Simulation summary

| Compound | Space group | Case | Functional | Remark | Result |
|---|---|---|---|---|---|
| hydroxylated m-ZrO2(-111), bridging OH coverage 4.5 nm⁻² | - | reaction BuSH → SBu* + H* (by S-H scission; BuSH = butanethiol), supercell area 1.33 nm², p_gas = 10 Pa | transition-state theory on ωB97M-V//r2SCAN+rVV10 | r2SCAN+rVV10 missed its lab check on sticking probabilities; includes a rearrangement of the surface | log10 of the rate constant of the reaction from the adsorbed state in s⁻¹ (250 °C) 11.0 |
| tungsten | Im-3m | unsupported (100) film with a thickness of 0.63 nm, made, 4 atomic layers thick, [011] transport direction, T = 300 K | PBEsol on rescaled r2SCAN geometries | not checked against measurements; functionals differ widely on its moments | ballistic conductance per width (Fermi level shifted by -0.2 eV) 9.36 G₀/nm; ballistic conductance per width (Fermi level shifted by -0.1 eV) 8.74 G₀/nm; ballistic conductance per width (Fermi level shifted by +0.1 eV) 7.65 G₀/nm; ballistic conductance per width (Fermi level shifted by +0.2 eV) 7.25 G₀/nm |
| bare copper(111) | - | reaction HfCp(NMe2)3 → Hf(C5H5)(NMe2)2* + NMe2* (HfCp(NMe2)3 = (cyclopentadienyl)tris(dimethylamido)hafnium) at a full inhibitor layer of 3-hexyne (bound by hexyne → C6H9* + ½ H2; 2.7 per nm²), 1.48 nm² surface unit cell | rev-vdW-DF2//r2SCAN+rVV10 | not checked against measurements; from a constrained structure, not a true saddle | transition-state energy (relative to the separated reactants) 2.31 eV; activation barrier (from the adsorbed state) 3.04 eV; shift of the transition-state energy by the inhibitor (inhibited less uninhibited surface, each at its best site) 2.51 eV |
| slab model of the orthorhombic Pca21 Hf0.5Zr0.5O2 (001) surface (free-standing, 4 cation layers) | - | polar axis: c, cation order: alternating Hf/Zr planes, substitution: 2 F for one O, substitutions per face: 2 per 26 Å² cell, face labels: by as-cut polarization | r2SCAN+rVV10 | not checked against measurements; the film left that phase as it relaxed, and what it became depends on the search | excess stress per face along the cell's 5.04 Å edge (positive if tensile) -2.98 N/m; excess stress per face perpendicular to the cell's 5.04 Å edge (positive if tensile) -3.83 N/m; magnitude of the shear excess stress per face along the cell's 5.04 Å edge 0.01 N/m |
| the gas-phase reaction TeH(NEt2) → TeH + NEt2 | - | - | ωB97M-V//PBE0-D3(BJ) | not checked against measurements; spin-orbit coupling is treated only roughly | bond dissociation enthalpy at 298 K 156.9 kJ/mol; Gibbs energy of reaction at 298 K and 1 bar 110 kJ/mol; Gibbs energy of reaction at 500 K and 1 bar 79 kJ/mol; Gibbs energy of reaction at 700 K and 1 bar 48 kJ/mol |
| gas-phase reaction CoCp(CO)(PF3) → CoCp(PF3) + CO | - | - | ωB97M-V//PBE0-D3(BJ) | this method missed its lab check; unsure, as CCSD(T) disagrees | bond dissociation enthalpy at 298 K 119.3 kJ/mol; Gibbs energy of reaction at 298 K and 1 bar 68 kJ/mol; Gibbs energy of reaction at 500 K and 1 bar 33 kJ/mol; Gibbs energy of reaction at 700 K and 1 bar -2 kJ/mol |
| monoclinic gallium oxide | - | vacancy–C complex (V_O–C_O), charge -2, on the O site with 3 Ga at 1.84 to 1.94 Å and the O site with 4 Ga at 1.87 to 2.07 Å, atom: O with 4 Ga at 1.82 to 2.27 Å, 2.8 Å from the defect | HSE06 ΔSCF on r2SCAN geometries | such values missed their lab check | core-level O 1s binding-energy shift (relative to the same site in the perfect crystal) -1.39 eV; core-level O 1s binding-energy shift (relative to the mean over O's sites in the perfect crystal) -1.28 eV |
| Zr in place of one Ni atom 0.3 Å below the Ni/Si-terminated NiSi(111) surface | - | axes b < a < c, Zr relaxes off the site | BEEF-vdW on rescaled rev-vdW-DF2 geometries | the same calculation in rev-vdW-DF2 missed its lab check on pure metals; a host atom moved far off its site | substitution energy (Zr taken from solid Zr, Ni returned to ferromagnetic solid Ni) -0.30 eV |
| gas-phase reaction B(OtBu)3 + H2S → B(OtBu)2(SH) + tBuOH | - | - | PBE0-D3(BJ) | - | magnitude of the transition state's imaginary frequency 566 cm-1; S-H distance in the transition state (breaking bond) 1.771 Å; B-O distance in the transition state (breaking bond) 1.524 Å; O-H distance in the transition state (forming bond) 1.100 Å; B-S distance in the transition state (forming bond) 2.427 Å |
| surface reaction SiH3N(C(CH3)(NCH3))(CH3)(ads) → SiH2N(C(CH3)(NCH3))(CH3)(ads) + H(ads) on Ru(0001) | - | - | RPBE//rev-vdW-DF2 | it probably has a faster way to split; no saddle, as the path falls straight to the products; a reactant or product has no intact minimum | energy of the proposed path's top relative to the gas-phase reactant -1.24 eV |
| [La(H2O)9]^3+ + C4H4O6^2- = [La(C4H4O6)(H2O)7]^+ + 2 H2O (aqueous) | - | ligand, in any protonation state: L-tartrate | ωB97M-V/SMD//B3LYP-D4 with no outer waters | this method missed its lab check; the method's mean absolute error on like measurements is 8.1 log units | log10 of the binding constant at 25 °C 8.5; standard Gibbs energy of reaction at 25 °C -48.4 kJ/mol |
| clean TiSi2(001) with the C54 structure | - | reaction MoCl5 → MoCl4* + Cl* at a full inhibitor layer of (dimethylamino)trimethylsilane (bound by SiMe3(NMe2) → SiC3H9* + C2H6N*; 1.3 per nm²), 1.57 nm² surface unit cell | rev-vdW-DF2//r2SCAN+rVV10 | not checked against measurements; from a constrained structure, not a true saddle; the slab has a lower form | transition-state energy (relative to the separated reactants) -5.01 eV; activation barrier (from the adsorbed state) 1.42 eV; shift of the transition-state energy by the inhibitor (inhibited less uninhibited surface, each at its best site) 1.80 eV |
| 4H-silicon carbide | - | vacancy–As complex (V_C–As_Si), 4H crystal, C and Si lattice sites both hexagonal, Q = +2, electron spin 1/2, roughly C3v defect geometry | DD-PBE0 on HSE06 geometries | - | net spin on all the As atoms 0.22 electrons; net spin on all the C atoms 0.32 electrons; net spin on all the Si atoms 0.46 electrons |
| α-cristobalite SiO2(101) slab terminated by 4.9 single Si–OH groups per nm² of surface | - | etch step (*CH2)(*O)2SiF + H2O(g) → (*CH2)(*O)SiF(OH) + *OH (H2O breaking the Si-O back bond; CH2 in place of one of the site's O neighbours), 1.63 nm² supercell | r2SCAN+rVV10 | charges from the smooth valence density | total Bader charge of the atoms that came from the gas (at the transition state) -0.05 e; total Bader charge of the atoms that came from the gas (with the products adsorbed) -0.11 e |
| atomic Cl adsorbed on TiN(111), with a full layer of F in the places of the next N | - | θ = 1.08 nm⁻² | rev-vdW-DF2 | not checked against measurements; an idealized termination; a bond of the surface opens | adsorption energy (negative if bound) -2.49 eV; adsorption energy (against half a free Cl2 molecule) -1.08 eV |
| polar orthorhombic (Pca21) Hf0.5Zr0.5O2 with Mg on 3.12% of the cation sites and compensating vacancies on 1.56% of the O sites | - | (111) film at +2% biaxial strain, one quasi-random Zr16Hf15MgO63 cell, single domain, axis 1 the long one and 3 along the polarization as counted from fluorite | r2SCAN meta-GGA | not checked against measurements | elastic constant C11 249 GPa; elastic constant C22 365 GPa; elastic constant C33 371 GPa; elastic constant C23 109 GPa; elastic constant C13 62 GPa; elastic constant C12 85 GPa |
| Rh_5 supported on single-layer h-BN | - | no chemical reaction with the support | rev-vdW-DF2 | the same calculation in r2SCAN+rVV10 missed its lab check | energy of the heaped or upright form less the flat-lying form -2.19 eV |
| amorphous Al2O3 with 7.2 OH per nm² | - | reaction O-H* + MoCl5 → O-MoCl4* + HCl at a full inhibitor layer of acetylacetone (enol) (bound by Hacac + OH* → C5H7O2* + H2O; 3.6 per nm²), 1.11 nm² cell | optB88-vdW//r2SCAN+rVV10 | not checked against measurements; a surface atom is drawn up, over an unknown barrier; an unconfirmed saddle; one patch of a glass that a learned potential made; the adsorbed precursor is ionized, so this holds only at about one per cell; the slab has a lower form | activation barrier (from the adsorbed state) 1.90 eV |
| tetragonal barium titanate | P4mm | substitutional Ge impurity at the Ba site (Ge_Ba) | r2SCAN meta-GGA | the perfect host is probably unstable at 0 K | unpaired electrons (charge +2) 0.0; unpaired electrons (charge +1) 1; unpaired electrons (charge 0) 0.0; local moment on the Ge atom (charge +1, in its PAW sphere) 0.36 μB |
| Ba3Al2Ge2 | Immm | r2SCAN-optimized geometry with lattice parameters a < b < c | LAK | - | mean Fermi velocity 3.89 ×10⁵ m/s |
| low-density a-InGaZnO4 model with ρ = 4.75 g·cm⁻³ | - | O atom (bonded to 2 Ga and 1 Zn at 1.83 to 1.91 Å), defect-free quenched configuration #7 | LAK on r2SCAN geometries | such values missed their lab check; a learned potential made the glass | quadrupole coupling C_Q of ¹⁷O 4.35 MHz |
| HI/Mo3Si(110) (Si-terminated) | - | - | RPBE//rev-vdW-DF2 | the same calculation in rev-vdW-DF2 missed its lab check; some starts fell apart, so it may be short-lived | adsorption energy (negative if bound) -0.03 eV |
| amorphous In-Ga oxide (In:Ga = 1:1) | - | O atom (bonded to 3 Ga; 2.65 Å from the defect) at an O vacancy holding one H (charge +1; as H on metal; the missing O was bonded to 2 In and 2 Ga; nearest metals In at 2.2 Å, Ga at 2.4 Å, Ga at 2.4 Å, In at 2.8 Å and Ga at 3.4 Å) | r2SCAN meta-GGA | not checked against measurements; a learned potential made the glass; without the cell's charged background, about 0.2 eV higher per unit of positive charge; with the core hole its sign may differ | initial-state O 1s binding-energy shift (relative to its element's mean in the defect-free film) 0.10 eV; initial-state O 1s binding-energy shift (relative to the same atom without the defect) -0.26 eV |
| sodium | Im-3m | r2SCAN-relaxed structure | LAK + Boltzmann transport with a constant mean free path | the same calculation in r2SCAN missed its lab check | ordinary weak-field Hall coefficient at 295 K (negative if electron-like) -2.35 ×10⁻¹⁰ m³/C |
| wurtzite CdSe | P63mc | interstitial Co | DD-RSH-CAM | a lower state may be missing; a further charge may be stable; this method missed its lab check | highest stable charge 2 e; lowest stable charge 0.00 e |
| a-GaZnO (Ga:Zn = 1:5) | - | Zn atom (bonded to 3 O; to 4 O without the defect; 2.41 Å from the defect) at an O vacancy holding two H (charge +2; as one H on metal and a hydroxyl; the missing O was bonded to 2 Ga and 1 Zn; nearest metals Ga at 1.4 Å, Zn at 1.9 Å, Ga at 2.3 Å, Zn at 3.6 Å and Zn at 3.6 Å) | r2SCAN meta-GGA | not checked against measurements; a learned potential made the glass; includes a lasting rearrangement of the glass; without the cell's charged background, about 0.2 eV higher per unit of positive charge; with the core hole its sign may differ | initial-state Zn 1s binding-energy shift (relative to its element's mean in the defect-free film) 0.51 eV; initial-state Zn 1s binding-energy shift (relative to the same atom without the defect) 0.50 eV |
| 180° domain wall on the (010) plane of Pca2_1 HfO2 | - | same tetragonal pattern in both domains, half-unit-cell polar-layer offset, -3% strain along a and 0% along b, both perpendicular to the polarization | DFT (PBEsol) | not checked against measurements | wall energy 357 mJ/m²; barrier for the whole wall to move one step (with oxygen staying in its cation tetrahedron) 93.7 mJ/m²; change in polarization across the wall (with oxygen staying in its cation tetrahedron) 117.0 μC/cm² |
| the gas-phase dissociative electron attachment e⁻ + MoCpCl → MoCl⁻ + Cp | - | - | r2SCAN-D4//ωB97X-D3(BJ) | not checked against measurements; a ground state's spin is unsure | thermochemical threshold energy at 0 K 2.42 eV |
| MgF2(110) | - | reaction Mg(OCH3)* + F* → Mg vacancy + MgF(OCH3)(g) at a top Mg atom (originally bonded to 5 F), surface unit cell of 1.58 nm² | RPBE//r2SCAN+rVV10 | not checked against measurements | desorption energy of the etch product 4.15 eV |
| fragmentation of surface-bound MoO(HCl)(NH2)Cl2 into surface-bound MoO(NH2)Cl2 and HCl on the (001) face of beta-Mo2N terminated by molybdenum and nitrogen | - | - | optB88-vdW//rev-vdW-DF2 | this method puts whole depositions too far uphill | reaction energy (each species adsorbed separately) -0.08 eV |
| perovskite SrTiO3 with 3 Sr replaced by Ba in a supercell of 4 formula units | - | lowest arrangement found, (001) film at +2% biaxial strain, space group Pmm2, pseudocubic axes a ≤ b | DFT-LDA | the same calculation in PBEsol on the r2SCAN+rVV10 structure missed its lab check; for one orientation of the dopants | optical permittivity along a 5.77; optical permittivity along b 5.77; optical permittivity along c 6.29 |
| native cobalt oxide, modelled as wurtzite CoO(0001) with 5.7 bridging OH/nm² | - | reaction [C6H5N]H* + MoCl5 → [C6H5N]MoCl4* + HCl at a full inhibitor layer of aniline (bound by aniline + OH* → C6H6N* + H2O; 3.6 per nm²), 1.40 nm² surface unit cell | optB88-vdW//r2SCAN+rVV10 | not checked against measurements; from a constrained structure, not a true saddle; its electronic state is in doubt; the adsorbed precursor is ionized, so this holds only at about one per cell; this method nearly closes the oxide's gap | activation barrier (from the adsorbed state) 0.70 eV |